Calculated properties

At the harmonic transition-state theory on rev-vdW-DF2 level, the surface reaction Si<sub>3</sub>H<sub>8</sub>_ad → SiH<sub>3</sub>SiH<sub>2</sub>SiH<sub>2</sub>_ad + H_ad on Si-terminated MoSi<sub>2</sub>(112) (tetragonal phase) in the presence of 8.1 coadsorbed Cl per nm² (1.24 nm² of surface per periodic cell) (remark: this method missed its lab check on clean surfaces' barriers; the surface itself rearranges; the layer has a lower arrangement that the search missed; the layer rearranges into a higher form than its reference, and a lower one may exist; may include a further rebuilding of the surface) shows a log10(k<sub>1</sub>/s⁻¹), forward step, T = 200 °C of -4.0, a log10(k<sub>1</sub>/s⁻¹), forward step, T = 300 °C of -1.2 and a log10(k<sub>1</sub>/s⁻¹), forward step, T = 400 °C of 0.8.
According to DFT (r2SCAN), the N<sub>As</sub>-v<sub>As</sub> associate in GaAs (M<sub>tot</sub> = 1 μ_B at q = 0, M<sub>tot</sub> = 0 μ_B at q = -1, metastable state at q = 0) (remark: one charge is never the lowest (negative U); one vibration describes it poorly; from an extrapolated curve; such barriers missed their lab check, and real ones can be far lower) has a Marcus barrier height for electron trapping at the defect with charge 0 of 0.00 eV, a ΔE<sub>b</sub> for hole capture, q = -1 (classical, from potential energy curves along the configuration coordinate) of 0.00 eV and a hole capture barrier from Marcus theory (initial charge state -1) of 0.00 eV.
At the harmonic transition-state theory on rev-vdW-DF2 level, the elementary step Ni(CO)<sub>4</sub>* → Ni(CO)<sub>3</sub>* + CO* on NiAl(110) (Al/Ni termination) precovered with 4.3 CO per nm² (0.94 nm² of surface per periodic cell) (remark: this method missed its lab check on clean surfaces' barriers; any barrier to entering the layer is left out; may be too fast, as any rise to the separated fragments isn't counted) shows a common logarithm of the reaction probability per surface collision from the gas phase at 300 °C, layer blocking not included of 0.0.
According to LAK on r2SCAN geometries, a Zn atom (bonded to 6 O; 3.60 Å from the defect) at interstitial H (charge -1; as H on metal; nearest metals Ga at 1.5 Å, Zn at 2.4 Å, Ga at 2.5 Å, Ga at 2.9 Å and Ga at 3.3 Å) in amorphous Ga-Zn oxide (Ga:Zn = 2:1) (remark: such values missed their lab check; a learned potential made the glass; usually not the lowest form at this charge) has a ⁶⁷Zn quadrupolar coupling constant C_Q of -24.3 MHz.
At the DFT (r2SCAN) level, N_O with added H near the a-Al<sub>2</sub>O<sub>3</sub>/a-InGa<sub>3</sub>Zn<sub>2</sub>O<sub>8</sub> interface (d<sub>int</sub> = 0.2 Å (in a-InGa<sub>3</sub>Zn<sub>2</sub>O<sub>8</sub>, from interface #1)) (remark: one site in one model; a nearby site is lower; a lower state of another sort isn't counted; includes a wider rearrangement of the stack; the passivant doesn't stay bonded at the defect; an unsure charge correction; not checked against measurements) shows a hydrogen binding energy (positive when bound, relative to the free atom) for a midgap Fermi level in amorphous InGa<sub>3</sub>Zn<sub>2</sub>O<sub>8</sub> of 3.84 eV.
According to ωB97X-D3(BJ), gaseous ScCl3(thf)⁺ (doublet, cation of: trichloro(tetrahydrofuran)scandium) has a largest Cl–Sc–O bond angle of 111 °.
At the PBE0-D3(BJ) on r2SCAN+rVV10 geometries level, one N2 molecule in amorphous Y2O3 (at one cell's bottleneck, in a ring of 4 Y and 4 O atoms, centred 1.33 Å from the nearest atom of the undisturbed glass, closest contact N to O 2.00 Å) (remark: not checked against measurements; a learned potential made the glass; bonds of the glass change; the gas is partly an ion, which semilocal DFT favours; a lower path may be missing) shows a permeation energy barrier ΔE<sub>perm</sub> (top of the easiest pathway through the glass, with the free gas as zero) of 3.73 eV.
According to hybrid DFT (HSE06), the Sr<sub>Hf</sub>-Ta<sub>Hf</sub> associate in monoclinic HfO<sub>2</sub> in P2<sub>1</sub>/c (most stable configuration of each charge state) (remark: not checked against measurements) has a defect relaxation volume in charge state -1 at E<sub>F</sub> = E<sub>VBM</sub> of 9.6 Å³, a relaxation volume in charge state -1 with the Fermi level at the conduction band minimum of 9.6 Å³, a dE_f/dε_∥ ((001) biaxial strain, tension positive, charge state -1, E<sub>F</sub> = E<sub>VBM</sub>) of -218 meV/% and a dE_f/dε (uniaxial stress ∥ [100], tensile ε > 0, q = -1, E<sub>F</sub> = E<sub>VBM</sub>) of -104 meV/%.
At the ωB97X-V level, the MoBr<sub>4</sub> + SiH<sub>2</sub>Cl<sub>2</sub> → Mo(SiHCl<sub>2</sub>)Br<sub>3</sub> + HBr silylation transition state in the gas phase (S = 1 pathway) shows an incipient H–Br bond distance of 1.70 Å and a forming-bond H-Br Mayer BO of 0.41.
According to rev-vdW-DF2//r2SCAN+rVV10, the removal of one surface atom as GeCl4(g) on GeO<sub>2</sub>(110) (rutile, initially clean) + 5.6 HCl(ads) per nm² (simulation cell with a 1.07 nm² cross-section parallel to the surface) (remark: not checked against measurements; an upper bound; sensitive to the slab's thickness) has a ΔE<sub>rem</sub> (minimum over sites found, any ligands supplied by the surface) of 1.75 eV.
At the TASK level, interstitial H near the interface of pseudomorphic Si on Si0.75Ge0.25(001) (2.7 Å into the Si<sub>0.75</sub>Ge<sub>0.25</sub> from interface 1, 2 Si neighbours at charge +1, 1 Si at charge -1) (remark: one site in one model; shallow levels aren't counted) shows an equilibrium charge state with E<sub>F</sub> = E<sub>VBM</sub> of Si<sub>0.75</sub>Ge<sub>0.25</sub> of 1 e and a most stable defect charge when the Fermi energy is at the bottom of the Si<sub>0.75</sub>Ge<sub>0.25</sub> conduction band of -1 e.
At the one-shot HSE06 on r2SCAN+rVV10 orbitals and geometries level, a freestanding rutile-type TiO<sub>2</sub> (P42/mnm) nanosheet with (110) faces and a thickness of 6 cation layers (2x1 cell, bare film, Ge-doped at 1 Ti sites, cell area 38 Å², dopants in the 2nd cation layer) (remark: not checked against measurements; one-shot gaps come out too wide in this compound; the k-mesh can miss a band edge) shows a depth of the conduction band minimum below the vacuum level of the face near the dopants of 4.59 eV, an electron affinity (EA) at the face farther from the dopants of 4.62 eV and a calculated bandgap (counting any surface states) of 3.70 eV.
According to RPBE on rescaled r2SCAN geometries, an additional O atom in a-Ti<sub>38</sub>B<sub>25</sub>N<sub>37</sub> (averaged over structural models, ZPE neglected) (remark: not checked against measurements; a cell of the glass isn't fully settled; the settled glass's own saddles weren't calculated, which makes the barrier unsure; a most stable site has a host atom moved to another place, and a lower one may have been missed; a site's energy may be too low, if the glass itself settled; for H in metallic glasses such barriers are mostly above the measured ones; a learned potential made the glass) has a diffusion energy barrier of 3.12 eV.
According to harmonic transition-state theory on rev-vdW-DF2, the reaction CH3CH2I* → CH2CH2I* + H* on Ru(0001) precovered with 4.9 C2H5 per nm² (1.02 nm² cell) (remark: this method missed its lab check on clean surfaces' barriers; the layer has a lower arrangement that the search missed; the barrier may be too high, as the path starts above the reactants' lowest state; the search may have missed a lower arrangement of the layer) has a log10(k<sub>1</sub>/s⁻¹), forward step, T = 200 °C of 1.6, a log10(k<sub>1</sub>/s⁻¹), forward step, T = 300 °C of 3.4 and a log10(k<sub>1</sub>/s⁻¹), forward step, T = 400 °C of 4.7.
At the harmonic transition-state theory on RPBE//rev-vdW-DF2 level, the reaction NbI5* → NbI4* + I* on Si-terminated NbSi2(10-12) precovered with 7.8 Cl per nm² (1.53 nm² cell) (remark: the layer has a lower arrangement that the search missed; the surface itself rearranges; counts from the reactant's rearranged layer; the top may be too high, as its layer is in a higher form than the reactant's; any barrier to entering the layer is left out; no saddle, as the path falls straight to the products; may be too fast, as any rise to the separated fragments isn't counted) shows a common logarithm of the reaction probability per surface collision from the gas phase at 300 °C, layer blocking not included of -12.4.
According to DFT-PBEsol, an α-In2Se3-type monolayer of AlInS3 (S-Al-S-In-S from the bottom) (relaxed from a polar start, fourfold metal below and sixfold above) (remark: not checked against measurements; another form is lower than the polar one) has a lattice parameter a of 3.731 Å, an out-of-plane distance Δz between the two surface atomic planes of 6.05 Å, a central-anion displacement above the metal mid-height of 0.253 Å, a P_2D (out of plane, positive upward) of -15.86 pC/m and a V(top vacuum) − V(bottom vacuum) of -1.791 V.
At the r2SCAN+rVV10 on rescaled r2SCAN geometries level, one Cl atom captured by the Al monovacancy in TiAl in P4/mmm (remark: not checked against measurements; run without spin, though r2SCAN would give the crystal moments) shows a base-10 logarithm of the number of vacancies per host atom needed to bind half of the chlorine atoms at 100 °C of -48.4, a base-10 logarithm of the number of vacancies per host atom needed to bind half of the chlorine atoms at 400 °C of -27.2 and a base-10 logarithm of the number of vacancies per host atom needed to bind half of the chlorine atoms at 800 °C of -17.4.
At the DFT-PBEsol level, diffusion of the Ni self-interstitial along the coincidence interface of Si-terminated NiSi2(111) with N-terminated TiN(111) (coincidence-site match of 7:12 surface cells, θ = 10.9°, TiN strain -2.8%, -2.8%) (remark: the same calculation in r2SCAN missed its lab check; an idealized interface; a path might leave an antisite behind) shows a minimum migration barrier over directions, relative to the bulk value of -0.51 eV and a migration barrier in the easiest direction minus the bulk's, plus the segregation energy of -1.90 eV.
At the harmonic transition-state theory on optB88-vdW//rev-vdW-DF2 level, the reaction MoCp(CO)2(NO)* → Mo(cyclo[CCHCHCHCH])(CO)2(NO)* + H* on Mo(110) precovered with 11.4 O per nm² (1.75 nm² of surface per periodic cell) (remark: the same calculation in rev-vdW-DF2 missed its lab check on clean surfaces' barriers; the layer rearranges into a higher form than its reference, and a lower one may exist; the layer has a lower arrangement that the search missed; may be too fast, as any rise to the separated fragments isn't counted) shows a log10(k<sub>1</sub>/s⁻¹), forward step, T = 200 °C of -0.4, a log10(k<sub>1</sub>/s⁻¹), forward step, T = 300 °C of 2.0 and a log10(k<sub>1</sub>/s⁻¹), forward step, T = 400 °C of 3.7.
According to RPBE on r2SCAN geometries, iron diffusion via vacancies in HfB<sub>2</sub> in P6/mmm (substitutional on the Hf site, paired with V_Hf) (remark: the same calculation in r2SCAN missed its lab check; may not be converged with the cell's size; an upper bound) has a diffusion activation energy at constant vacancy concentration of 4.83 eV.
At the LAK on r2SCAN geometries level, an O atom (neighbours Ga at 1.85 Å (which has 4 O), Ga at 1.95 Å (5 O), In at 2.10 Å (5 O); 2.66 Å from the defect) at an O vacancy (charge 0; the missing O was bonded to 3 In and 1 Ga; nearest metals Ga at 1.6 Å, In at 1.8 Å, In at 2.6 Å, In at 2.7 Å and Ga at 3.2 Å) in amorphous InGaZnO_x (In/Ga/Zn molar ratio 1/4/1) (remark: such values missed their lab check; a learned potential made the glass) shows a C_Q(¹⁷O) of 2.74 MHz and an EFG asymmetry parameter η of 0.38.
At the HSE06//r2SCAN+rVV10 level, a single chromium adatom on the clean (100) surface of silicon with a p(2×2) buckled-dimer reconstruction (remark: the same calculation in r2SCAN+rVV10 missed its lab check on barriers; the adatom is metastable, as it's lower once it enters or rearranges the surface; probably depends on the cell's size) shows a lowest hopping diffusion barrier of 0.425 eV.
According to PBEsol ΔSCF on r2SCAN+rVV10 geometries, a C atom (in C5H9O2; bonded to 3 H and C; one of 3 alike) of reacted tBuCOOH (split into C5H9O2 (on Zr) and H (on O)) on (-111)-oriented monoclinic ZrO<sub>2</sub> after surface hydroxylation (4.5 × 10¹⁴ OH/cm² in bridging sites) (areal coverage of 0.75 per square nanometer) (remark: not checked against measurements; other products may be lower) has a core-level C 1s binding-energy shift (relative to C bonded to 3 H and C in gaseous tBuCOOH, a mean over 3 such atoms) of -0.86 eV.
At the DD-PBE0 on HSE06 geometries level, the P<sub>Si</sub>-Ti<sub>Si</sub> associate in β-Si<sub>3</sub>N<sub>4</sub> in P6<sub>3</sub>/m (charge 0, spin 1/2, about C1 symmetry, nucleus: P with 4 N at 1.58 to 1.67 Å, part of the defect, 3.01 Å from the atom with the most spin) (remark: the isotropic part lacks core polarization) shows an isotropic component of the phosphorus-31 hyperfine tensor of 109 MHz and a b(³¹P) (A∥ = a + 2b) of 5.18 MHz.
According to RPBE//r2SCAN+rVV10, the reaction HF(g) → HF(surface, split or whole) on α-quartz SiO2(10-10) with 7.6 vicinal silanols per nm², after adsorbing 6.1 HF per nm² (simulation cell with a 1.31 nm² cross-section parallel to the surface) (remark: not checked against measurements) has a mean energy change of the reaction on going from zero to this coverage of -0.53 eV and a coverage-averaged reaction energy, 4.6 nm⁻² → this coverage of -0.45 eV.
According to r2SCAN with a full core hole, an O atom (neighbours In at 2.07 Å (which has 5 O), In at 2.10 Å (6 O), In at 2.17 Å (6 O)) in amorphous In-Ga-Zn oxide (In:Ga:Zn = 4:2:3) (defect-free, quenched sample 5, 1 eV broadening, energy scale calibrated to ZnO's measured peak) (remark: such values missed their lab check; a learned potential made the glass) has an O K-edge absorption threshold (taken at a cross-section of 0.25 Mb) of 531.21 eV, an O K-edge absorption centroid position in the 528–548 eV window of 538.20 eV, a photon energy of the 1st of 2 absorption maxima at the oxygen K edge of 532.7 eV and a hν at the 2nd of 2 O K-edge absorption maxima of 537.4 eV.
According to TASK on r2SCAN geometries, MgZnO<sub>2</sub> (Pmc21) with 6.25% of the Mg sites occupied by W (1.3×10²¹ cm⁻³) (ordered alloy, periodic neutral dopants, undoped r2SCAN lattice parameters, site sym. m, w/o SOC) (remark: not checked against measurements; another form is close in energy, and other methods may prefer it) has an average majority-spin W d-level energy in the conduction band above the valence-band edge of 5.22 eV, a bottom of the W d level in the majority-spin channel of the conduction band, relative to the valence band maximum of 5.04 eV, a top of the majority-spin W d level in the conduction band above the valence band edge of 5.43 eV, an occupation of the W d level in the conduction band in the majority-spin channel of 0.0 % and a share on W of the majority-spin W d level in the conduction band of 62 %.
At the HSE06 on r2SCAN geometries level, an In atom (with a share of the trapped electrons; neighbours O at 2.10, 2.20, 2.33 and 2.42 Å; nearest metal In at 2.78 Å; 1.88 Å from the defect) at an O vacancy (charge 0; the missing O was bonded to 3 In and 1 Ga; nearest metals In at 1.9 Å, In at 2.1 Å, In at 2.3 Å, Ga at 2.9 Å and Zn at 3.3 Å) in amorphous InGaZnO_x (In/Ga/Zn molar ratio 3/1/2) (remark: such values missed their lab check, which had only other elements; a learned potential made the glass) shows a C_Q(¹¹⁵In) of -389 MHz and an EFG asymmetry parameter η of 0.31.
At the r2SCAN+rVV10 level, Zn/Sn co-substituted wurtzite AlN with cation-site fractions of 8.33% Zn and 8.33% Sn (zero external stress, single Al<sub>40</sub>Zn<sub>4</sub>Sn<sub>4</sub>N<sub>48</sub> SQS cell, concerted ferroelectric switching via layered hexagonal geometry) shows a mean anion–cation relative displacement of 1.196 Å and an effective charge per anion over the polarization reversal path of -2.97 e.
According to HSE06 ΔSCF on r2SCAN+rVV10 geometries, a surface O atom (bonded to 2 Ta, and to Zr of the adsorbate; 1.6 Å below the adsorbate-free surface's top heavy atom) beside the adsorbed product of the step O-H* + Zr(NEtMe)4 → O-Zr(NEtMe)3* + HNEtMe on amorphous Ta<sub>2</sub>O<sub>5</sub> with a surface OH density of 4.7 nm⁻² (areal coverage of 0.79 per square nanometer) (remark: its lab check passed, but had no case like this; one small patch, and a learned potential made the glass; the surface is metastable, as it has a lower form; the product may have lower forms) has an O 1s binding energy (referenced to the vacuum level of the adsorbate-free surface, calibrated to one measured line) of 535.04 eV and an oxygen 1s core-electron binding energy shift (ΔCEBE) from the same level in the substrate of -0.28 eV.
According to HSE06 on r2SCAN geometries, a Ga atom (bonded to 4 O; 2.54 Å from the defect) at interstitial H (charge -1; as a hydroxyl; nearest metals Ga at 2.5 Å, Zn at 2.6 Å, Zn at 2.6 Å, Zn at 2.9 Å and Ga at 2.9 Å) in amorphous InGaZnO_x (In/Ga/Zn molar ratio 1/1/4) (remark: such values missed their lab check; a learned potential made the glass; it may ionize in a larger cell; metals trap two of the electrons, and in HSE06 such forms are almost never as stable as charge +1) has a quadrupole interaction constant C_Q of the ⁷¹Ga nucleus of 16.0 MHz.
At the rev-vdW-DF2 level, the reaction Ti(CH3)2Cp2* + H* → Ti(CH3)Cp2* + CH4* on Si/Ti-terminated Ti5Si3(0001) (remark: the program warned about an electronic state) shows a length of the breaking Ti-C bond in the transition state of 3.06 Å, a transition-state C–H distance for the bond being formed of 1.34 Å, a TS imaginary mode frequency with a frozen slab (absolute value) of 553 1/cm and an E<sub>ZPE</sub>(TS) − E<sub>ZPE</sub>(IS) of 0.02 eV.